Simulation summary

Formula	Space group	Case	Method	Remark	Energy relative to the Cm order [meV/atom]
triclinic ordered Mo0.25W0.75Rh2	P-1	-	MACE-MPA-0 (machine-learned potential)	-	0.270
triclinic FeCo3Pd	P1	P1 order	HSE12	doubtful: it includes the strain energy of another functional's geometry	7.236
triclinic Sb4O2S2TeSe	P-1	P-1 order with 100% unlike pairs	r2SCAN-L	doubtful: it includes the strain energy of another functional's geometry	1.493
orthorhombic LiCu2TaSeS3	Ima2	-	sX-LDA	doubtful: it includes the strain energy of another functional's geometry	1.183